1. hydroxylated monoclinic HfO2(-111), with 2.3 terminal OH and 2.3 bridging OH per nm², surface O atom (bonded to Hf, and to Hf of the adsorbate; accepting an H bond from O; level with the adsorbate-free surface's top heavy atom) beside the adsorbed product of the step O-Hf(NEt2)3* + H2O → O-Hf(NEt2)2(OH)* + HNEt2 (earlier: Hf(NEt2)4 binds at O-H and loses NEt2 as HNEt2), coverage 0.76 per nm²: r2SCAN+rVV10 (remark: the product may have lower forms) O-Hf bond distance 2.07 Å, O–Hf(ads) bond length 1.92 Å, acceptor···H separation in the H bond accepted from O–H 1.90 Å